Calculated properties

HSE06 ΔSCF on r2SCAN geometries gives a Zn atom (neighbours O at 1.99, 2.00 and 2.17 Å; H at 1.73 Å; nearest metal Zn at 2.72 Å; 1.73 Å from the defect) at an O vacancy holding one H (charge -1; as H on metal; the missing O was bonded to 2 In and 2 Zn; nearest metals Zn at 1.8 Å, In at 2.1 Å, Zn at 2.1 Å, In at 2.4 Å and Ga at 3.3 Å) in amorphous phase of InGaZnO4 (270 K/ps quench) (remark: not checked against measurements; a learned potential made the glass; it may ionize in a larger cell; metals trap two of the electrons, and in HSE06 such forms are almost never as stable as charge +1; without the cell's charged background, about 0.2 eV higher per unit of positive charge) a Zn 2p XPS binding energy shift vs. the mean over Zn atoms in the defect-free film of 0.19 eV.